compound, case, method, remark, result
"freestanding (0001)-oriented film of wurtzite ZnO (P63mc, 6 cation layers thick)", "2×2 in-plane supercell, A = 36 Å², 1 NH2⁻ added to the positive termination and an equal number of H⁺ to the negative one", r²SCAN on r²SCAN+rVV10 geometries, "not checked against measurements; unsure, as the film's gap is nearly or fully closed in r2SCAN+rVV10; includes the effect of the field from its faces' net charge", "slab energy in excess of the bulk crystal and free NH3 at 0 K, divided by the total area of both surfaces 1.103 J m-2; relative energy (bulk P63mc wurtzite plus free NH3 at 0 K set to zero) 207.5 meV per cation"
free-standing (101) slab of polar orthorhombic (Pca21) Hf0.5Zr0.5O2 with 8 cation layers, "pristine surfaces, applied biaxial strain -3%, c-axis polarization, Hf and Zr occupying alternate cation planes", PBEsol on r²SCAN+rVV10 geometries, not checked against measurements; includes the effect of the field from its faces' net charge; it may have no barrier to the lower form; only metastable, "slab excess energy over the equally strained bulk, divided by the combined area of both faces 1.890 J m-2; E − E_bulk(monoclinic P21/c, unstrained) 635.0 meV per cation"